Formula	Symmetry	Theory	Lightness in the CIE L*a*b* color space	a* value	Color parameter b*	CIE 1976 a,b chroma
BaZnIn2Al	I-4m2, #119	DFT-r2SCAN	81	1	-1	1
Ni2RhZnN	P4/mmm, #123	DFT-r2SCAN	73	-4	16	16
Sc2PtCuGa4	Amm2, #38	DFT-r2SCAN	78	0.00	3	3
Cu9GaAl2	P4/mmm, #123	DFT-r2SCAN	78	13	1	13
EuBe2P2	P-3m1, #164	DFT-r2SCAN	65	-5	4	6
Ca2Zn2In	Immm, #71	DFT-r2SCAN	85	0.00	9	9
Y2Ni6B	R-3m, #166	DFT-r2SCAN	80	0.00	6	6
LaNiRhGa	R3m	DFT-r2SCAN	81	-3	6	7
Sc6Ir2Ga	Immm, #71	DFT-r2SCAN	77	0.00	4	4
LaYSb	P4/nmm, #129	r2SCAN+rVV10	67	3	2	3
Fe5Pt4Au	P4/mmm	DFT-r2SCAN	81	-2	2	3
LaIr2Zn4	P42/mnm, #136	DFT-r2SCAN	81	-3	3	4
LuRuH4	Ama2	DFT-r2SCAN	63	10	2	10
ScMgPtCu	F-43m	DFT-r2SCAN	73	14	7	15
TiPd5In2	I4/mmm, #139	DFT-r2SCAN	85	-4	2	4
Zr3Pt12Al	P4/mmm, #123	DFT-r2SCAN	80	4	-3	4